First-principles data

CCSD(T)//ωB97X-D3(BJ) run on gaseous Nb(vinyl)F4, name: tetrafluoro(vinyl)niobium (remark: not checked against measurements) finished: vertical ionization energy = 11.28 eV, adiabatic ionization energy = 9.85 eV, vertical electron affinity = 1.13 eV, adiabatic electron affinity = 1.79 eV, anion vertical detachment energy = 2.30 eV